Calculated properties

With r²SCAN+D4, we obtain for ordered AlP0.8Sb0.2 [Imm2, No. 44] an enthalpy of formation of -0.60 eV atom⁻¹.

With PBEsol, we obtain for SrAg2Te2 [I4/mmm] an enthalpy of formation of -0.67 eV atom⁻¹.

Calculations on Mn1 Ni1 O6 Pd1 [P312, No. 149] with PBEsol (remark: doubtful: it includes the strain energy of another functional's geometry) yield an enthalpy of formation of -0.97 eV atom⁻¹.

Calculations on Ge1 In2 O7 Si1 [P2_1, No. 4] with HSE06 yield an enthalpy of formation of -2.01 eV atom⁻¹.

With HSE06, we obtain for Ba4 Bi1 O1 Sb1 [I4mm, No. 107] (remark: doubtful: it includes the strain energy of another functional's geometry) an enthalpy of formation of -1.65 eV atom⁻¹.

Calculations on In5 N4 [R-3m, No. 166] with vdW-DF3-opt1 yield an enthalpy of formation of 0.12 eV atom⁻¹.

With HSE06, we obtain for Cd1 Mg5 O6 [P-6m2, No. 187] an enthalpy of formation of -2.44 eV atom⁻¹.

With r2SCAN, we obtain for Al1 As1 Ga2 N2 [Cm, No. 8] an enthalpy of formation of -0.58 eV atom⁻¹.

With optB86b-vdW, we obtain for K2PbSb2 [Ibam] (remark: doubtful: it includes the strain energy of another functional's geometry) an enthalpy of formation of -0.23 eV atom⁻¹.

With optB86b-vdW, we obtain for Al1 Ni1 P1 [P4/nmm, No. 129] an enthalpy of formation of -0.45 eV atom⁻¹.

Calculations on MgNbCu4 [F-43m] with SevenNet-l3i5 (machine-learned potential) yield an enthalpy of formation of 0.01 eV atom⁻¹.

Calculations on Ba1 O2 Sn1 [Pmmn, No. 59] with r²SCAN+D3(BJ) (remark: doubtful: it includes the strain energy of another functional's geometry) yield an enthalpy of formation of -2.16 eV atom⁻¹.

Calculations on Ca1 Co1 Ge2 Ru1 [I-4m2, No. 119] with r2SCAN yield an enthalpy of formation of -0.47 eV atom⁻¹.

Calculations on Br1 Li1 O2 Sr2 [R-3m, No. 166] with AM05 (remark: doubtful: it includes the strain energy of another functional's geometry) yield an enthalpy of formation of -2.29 eV atom⁻¹.

With r2SCAN, we obtain for LuRhH6 [R-3m] an enthalpy of formation of -0.40 eV atom⁻¹.

Calculations on Br3 Cs1 K2 [I4/mmm, No. 139] with SevenNet-l3i5 (machine-learned potential) yield an enthalpy of formation of -1.84 eV atom⁻¹.

With PET-MAD-S 1.6 (machine-learned potential), we obtain for Ag1 F8 Sc2 [C2/m, No. 12] an enthalpy of formation of -3.38 eV atom⁻¹.

Calculations on TiSn3S3Se5 [P3m1] with PET-MAD-S 1.6+D3(BJ) (machine-learned potential) yield an enthalpy of formation of -0.70 eV atom⁻¹.

With r2SCAN, we obtain for copper germanide (Cu3Ge) [Pm-3m, No. 221] an enthalpy of formation of 0.03 eV atom⁻¹.

Calculations on Al1 As2 Ga2 Sb5 [R3m, No. 160] with r2SCAN yield an enthalpy of formation of 0.06 eV atom⁻¹.

With PET-OMAD-S+D3(BJ) (machine-learned potential), we obtain for Cl2 S1 Sr2 [P-3m1, No. 164] an enthalpy of formation of -2.51 eV atom⁻¹.

With HSE06, we obtain for ordered Cd1.5Zn0.5Au [P4/mmm, No. 123] (remark: doubtful: it includes the strain energy of another functional's geometry) an enthalpy of formation of -0.12 eV atom⁻¹.

With LDA, we obtain for M-yttrium niobate an enthalpy of formation of -3.51 eV atom⁻¹.

Calculations on Cu2 Ge1 La1 Si1 [I4mm, No. 107] with PET-OMat-S (machine-learned potential) yield an enthalpy of formation of -0.58 eV atom⁻¹.

Calculations on C1 Hf3 N2 [Immm, No. 71] with r2SCAN yield an enthalpy of formation of -1.70 eV atom⁻¹.

Calculations on Ni3 Pt1 W1 [Cm, No. 8] with r2SCAN yield an enthalpy of formation of -0.15 eV atom⁻¹.

Calculations on Au2 Mg1 Si2 Sr1 [P-3m1, No. 164] with PET-OMAD-S (machine-learned potential) yield an enthalpy of formation of -0.53 eV atom⁻¹.

With PBEsol, we obtain for Ag1 Y2 [I4/mcm, No. 140] an enthalpy of formation of -0.16 eV atom⁻¹.

With MACE-MPA-0 (machine-learned potential), we obtain for Al3 Ga1 Ge2 O8 [P1, No. 1] an enthalpy of formation of -2.38 eV atom⁻¹.

Calculations on PbSn4S5 [R-3m] with LDA (remark: doubtful: it includes the strain energy of another functional's geometry) yield an enthalpy of formation of -0.54 eV atom⁻¹.

Calculations on As2 Ba3 Be3 H3 P1 [R3, No. 146] with PET-OMAD-S (machine-learned potential) yield an enthalpy of formation of -0.71 eV atom⁻¹.

Calculations on Nb1 Si6 Ti1 V1 [Fmm2, No. 42] with HSE06 yield an enthalpy of formation of -0.41 eV atom⁻¹.